DFT results

[PET-OMat-S (machine-learned potential)] Ta3V8W (R3m): compression modulus = 199 GPa
[PET-MAD-S 1.6 (machine-learned potential)] InS (Fm-3m): compression modulus = 54 GPa
[rSCAN] Ge: compression modulus = 72 GPa [lab value: bulk modulus = 76 GPa (diamond)]
[PBEsol] HfTiN2 (P4/mmm): compression modulus = 285 GPa